Computed values

According to GAM, Te substituting for Br in a sheet of YFBr2 (1 in 18) has a net magnetic moment of the simulation cell (spin only) of 1 μB and a max. atomic spin moment ms of 0.433 μB.

At the DFT (LDA) level, Li-site Na (site 2 of 2) in wurtz-kesterite Li2CoSnS4 (1 in every 8 substituted) shows a net magnetic moment of the simulation cell (spin only) of 12 μB and a max. atomic spin moment ms of 2.247 μB.

According to DFT-HSE06, Ag substituting for Mg in Mg2Ti3AlS8 (R-3m) (1 in 4) has a net magnetic moment of the simulation cell (spin only) of 5 μB and a max. atomic spin moment ms of 0.858 μB.

According to r2SCAN+D3(BJ)-ATM, Al-site Mo (6-fold site) in brownmillerite dicalcium aluminate (1 in every 8 substituted) has a net magnetic moment of the simulation cell (spin only) of 3 μB and a max. atomic spin moment ms of 1.770 μB.

According to DFT (LDA), In substituting for Mg in MgPtO3 (R3c) (1 in 8) (remark: doubtful) has a net magnetic moment of the simulation cell (spin only) of 0.000 μB and a max. atomic spin moment ms of 0.000 μB.

According to DFT-PBEsol, O-site P (site 3 of 3) in Sr3MoO6 (No. 14) (1 in every 24 substituted) (remark: doubtful: the moment doesn't fit the electron count, so bands are partly filled on this k-mesh) has a net magnetic moment of the simulation cell (spin only) of 0.762 μB and a max. atomic spin moment ms of 0.227 μB.

According to rVV10, a neutral H interstitial defect in Ge2OF4 (No. 9) (28 atoms per supercell) has a net magnetic moment of the simulation cell (spin only) of 1 μB.

According to vdW-DF-cx, Ge-site Mo in clinoenstatite-type magnesium metagermanate (1 in every 8 substituted) has a net magnetic moment of the simulation cell (spin only) of 1.995 μB and a max. atomic spin moment ms of 1.506 μB.